DFT results

[N12] rhombohedral PbZnTe₂ [R3m], free-standing 2D crystal, thickness of 3 layers (remark: doubtful): valence band maximum below the vacuum level = 4.89 eV
[HSE] monoclinic SrCa₅Ag₆ [P2/m], Sr_{Ca}⁰ (site 2 of 3), 24 atoms per supercell, pure elements as reference (remark: doubtful: it includes the strain energy of another functional's geometry): formation energy E_f = 0.21 eV